crystal  method  specific resistance AR [fΩ m²]
a (10-13) grain boundary in Ru with C in hole 2 and its roomy atom taken out  r2SCAN (our DFT code, on a learned potential's structure)  0.7302
(10-13) grain boundary in ruthenium with sulfur replacing the host atoms at both the open site and the compact site  r2SCAN (CP2K, on a learned potential's structure)  0.7315
Cu Σ9(221) grain boundary with O at interstitial site 1 (3× supercell)  LDA (SIESTA, on a learned potential's structure, single-ζ)  0.4322
Cu Σ27(115) GB + vacancy (loose site) + vacancy (tight site)  r2SCAN (our DFT code, on a learned potential's structure)  0.08522
Σ17(410) grain boundary in Cu with substitutional S at the tight site  r2SCAN (our DFT code, on a learned potential's structure)  0.6465
Ru bicrystal boundary on (10-11)  LDA (SIESTA, unrelaxed, minimal basis)  0.2185
Σ3(112) grain boundary of molybdenum with solute O in interstice 2  LDA (CP2K, unrelaxed, basis: double-ζ polarised, transmission mesh ang: 100)  1.137
a Σ5(210) grain boundary in Rh with S in hole 1  LDA (CP2K, on a learned potential's structure)  0.5903